| Formula | System | Functional | Remark | net atomic charge of that O from Bader analysis [e] |
|---|---|---|---|---|
| interstitial O in amorphous InGaZnO4 | charge -1, with O bonded to Ga at 1.90 Å, Zn at 1.94 Å, Zn at 2.08 Å | DFT-r2SCAN | a learned potential made the glass | -0.94 |